Simulation summary

Compound; Symmetry; Theory; Result
Au2BiP2; C2/m; r2SCAN; "Au 5d orbital occupancy per atom 9.6; band center ε_5d − E_VBM of occupied Au states -4.37 eV; Bi 6s orbital occupancy per atom 1.9; band center ε_6s − E_VBM of occupied Bi states -11.00 eV; Bi 6p orbital occupancy per atom 2.9; band center ε_6p − E_VBM of occupied Bi states -3.56 eV"
Ba3SiN3; Cmce; r2SCAN+rVV10; "Ba 5p orbital occupancy per atom 5.9; occupied Ba 5p band centre relative to EF -13.63 eV; Si 3p orbital occupancy per atom 1.0; occupied Si 3p band centre relative to EF -4.56 eV; N 2p orbital occupancy per atom 4.6; occupied N 2p band centre relative to EF -2.83 eV"
La2Mn3FeGe4; P-4m2; r2SCAN; "La 5d orbital occupancy per atom 2.2; occupied La 5d band centre relative to EF -2.70 eV; La 4f orbital occupancy per atom 0.2; occupied La 4f band centre relative to EF -1.74 eV; Mn 3d orbital occupancy per atom 5.6; occupied Mn 3d band centre relative to EF -3.23 eV"
Ge2TeSe; R-3m; r2SCAN; "Ge 4s orbital occupancy per atom 1.9; band center ε_4s − E_VBM of occupied Ge states -7.70 eV; Ge 4p orbital occupancy per atom 2.0; Te 5s orbital occupancy per atom 1.7; band center ε_5s − E_VBM of occupied Te states -11.74 eV; Te 5p orbital occupancy per atom 4.1"
Ir2PtZn8; Cmmm; r2SCAN; "Ir 5d orbital occupancy per atom 8.6; occupied Ir 5d band centre relative to EF -2.87 eV; Pt 5d orbital occupancy per atom 9.4; occupied Pt 5d band centre relative to EF -3.57 eV; Zn 3d orbital occupancy per atom 10; occupied Zn 3d band centre relative to EF -7.48 eV"
Mg2Ni2Sn; C2/c; r2SCAN; "Ni 3d orbital occupancy per atom 9.1; occupied Ni 3d band centre relative to EF -1.76 eV; Sn 5s orbital occupancy per atom 1.6; occupied Sn 5s band centre relative to EF -8.19 eV; Sn 5p orbital occupancy per atom 3.7; occupied Sn 5p band centre relative to EF -3.66 eV"
La2Pd2Cu3; C2/m; r2SCAN; "Cu 3d orbital occupancy per atom 9.7; occupied Cu 3d band centre relative to EF -3.04 eV"
Y3WB7; Cmcm; r2SCAN; "Y 4d orbital occupancy per atom 2.0; occupied Y 4d band centre relative to EF -3.03 eV; W 5d orbital occupancy per atom 4.7; occupied W 5d band centre relative to EF -3.50 eV; B 2p orbital occupancy per atom 2.5; occupied B 2p band centre relative to EF -3.78 eV"
TlRa2Cu2CmO7; Pmm2; r2SCAN+U; "Cm 6d orbital occupancy per atom 1.2; occupied Cm 6d band center relative to the VBM -3.90 eV; Cm 5f orbital occupancy per atom 7.1; occupied Cm 5f band center relative to the VBM -1.30 eV; O 2p orbital occupancy per atom 5.1; band center ε_2p − E_VBM of occupied O states -2.63 eV"
ZrW5Mo6; Immm; r2SCAN; "Zr 4d orbital occupancy per atom 3.1; occupied Zr 4d band centre relative to EF -2.32 eV; W 5d orbital occupancy per atom 4.8; occupied W 5d band centre relative to EF -2.83 eV; Mo 4d orbital occupancy per atom 5.3; occupied Mo 4d band centre relative to EF -2.66 eV"
La2Cd3Sn3; Pmmm; r2SCAN; "La 5d orbital occupancy per atom 2.7; occupied La 5d band centre relative to EF -2.16 eV; La 4f orbital occupancy per atom 0.2; occupied La 4f band centre relative to EF -1.25 eV; Cd 4d orbital occupancy per atom 9.9; occupied Cd 4d band centre relative to EF -9.11 eV"
Ni2Mn3Cr(PO4)6; P1; r2SCAN+U; "Ni 3d orbital occupancy per atom 8.2; band center ε_3d − E_VBM of occupied Ni states -3.70 eV; Mn 3d orbital occupancy per atom 4.8; band center ε_3d − E_VBM of occupied Mn states -4.82 eV; Cr 3d orbital occupancy per atom 4.0; band center ε_3d − E_VBM of occupied Cr states -2.49 eV"
Pd2ZrSe3; P21/m; r2SCAN+rVV10; "Pd 4d orbital occupancy per atom 9.1; occupied Pd 4d band centre relative to EF -2.89 eV; Zr 4d orbital occupancy per atom 2.9; occupied Zr 4d band centre relative to EF -2.77 eV; Se 4p orbital occupancy per atom 4.4; occupied Se 4p band centre relative to EF -3.27 eV"
C17H16AgClN2; P-1; r2SCAN+rVV10; "Ag 4d orbital occupancy per atom 9.8; band center ε_4d − E_VBM of occupied Ag states -2.26 eV; C 2p orbital occupancy per atom 2.9; band center ε_2p − E_VBM of occupied C states -4.76 eV; N 2p orbital occupancy per atom 3.0; band center ε_2p − E_VBM of occupied N states -5.93 eV"
CaLa4Se5; I4/m; r2SCAN+rVV10; "La 5d orbital occupancy per atom 2.2; La 4f orbital occupancy per atom 0.2; occupied La 4f band centre relative to EF -2.47 eV; Se 4p orbital occupancy per atom 4.6; occupied Se 4p band centre relative to EF -4.42 eV"
V6WCr2; P-1; r2SCAN; "V 3d orbital occupancy per atom 4.0; occupied V 3d band centre relative to EF -1.45 eV; W 5d orbital occupancy per atom 5.1; occupied W 5d band centre relative to EF -2.43 eV; Cr 3d orbital occupancy per atom 5.2; occupied Cr 3d band centre relative to EF -1.78 eV"
La2Te5O13; P-1; r2SCAN+rVV10; "La 5d orbital occupancy per atom 1.1; band center ε_5d − E_VBM of occupied La states -3.04 eV; La 4f orbital occupancy per atom 0.2; band center ε_4f − E_VBM of occupied La states -1.97 eV; Te 5s orbital occupancy per atom 1.4; band center ε_5s − E_VBM of occupied Te states -7.96 eV"
CaPd5Sb2; Immm; r2SCAN; "Pd 4d orbital occupancy per atom 9.4; occupied Pd 4d band centre relative to EF -3.00 eV; Sb 5s orbital occupancy per atom 1.6; occupied Sb 5s band centre relative to EF -10.21 eV; Sb 5p orbital occupancy per atom 3.5; occupied Sb 5p band centre relative to EF -4.05 eV"
Sr3Zn2Si4; C2/m; r2SCAN; "Zn 3d orbital occupancy per atom 9.9; occupied Zn 3d band centre relative to EF -7.82 eV; Si 3p orbital occupancy per atom 3.7; occupied Si 3p band centre relative to EF -2.79 eV"
MgZn3Al; P2_1/m; r2SCAN; "Zn 3d orbital occupancy per atom 10; occupied Zn 3d band centre relative to EF -8.04 eV; Al 3p orbital occupancy per atom 3.2; occupied Al 3p band centre relative to EF -3.82 eV"
Sc3Fe2Si4; C2/m; r2SCAN; "Sc 3d orbital occupancy per atom 2.0; occupied Sc 3d band centre relative to EF -2.23 eV; Fe 3d orbital occupancy per atom 7.0; occupied Fe 3d band centre relative to EF -2.17 eV; Si 3p orbital occupancy per atom 3.1; occupied Si 3p band centre relative to EF -3.45 eV"
Pt7SnP2; I4/mmm; r2SCAN; "Pt 5d orbital occupancy per atom 8.9; occupied Pt 5d band centre relative to EF -4.10 eV; Sn 5s orbital occupancy per atom 1.4; occupied Sn 5s band centre relative to EF -8.52 eV; Sn 5p orbital occupancy per atom 2.6; occupied Sn 5p band centre relative to EF -5.45 eV"
Sr2Au3; Cmcm; r2SCAN; "Au 5d orbital occupancy per atom 9.8; occupied Au 5d band centre relative to EF -4.51 eV"
ZrCuSiAs-type LaMnAsO; -; r2SCAN; "As 4s orbital occupancy per atom 1.7; band center ε_4s − E_VBM of occupied As states -10.78 eV; As 4p orbital occupancy per atom 4.2; band center ε_4p − E_VBM of occupied As states -2.60 eV; O 2p orbital occupancy per atom 4.7; band center ε_2p − E_VBM of occupied O states -3.73 eV"